At the r2SCAN meta-GGA level, KCON₅ in P2₁/c, monoclinic shows a heat of formation of -0.01 eV atom⁻¹.
At the r2SCAN meta-GGA level, TaFe4Ru in F-43m shows a heat of formation of -0.06 eV atom⁻¹.